LAK on r2SCAN geometries run on a-InGaZnO4, Ga atom (bonded to 4 O; 2.94 Å from the defect) at interstitial H (charge +1; as a hydroxyl; nearest metals Ga at 2.3 Å, In at 2.6 Å, Ga at 2.6 Å, Zn at 2.7 Å and Ga at 2.9 Å) (remark: such values missed their lab check; a learned potential made the glass) finished: nuclear quadrupole coupling constant C_Q of ⁷¹Ga = -16.3 MHz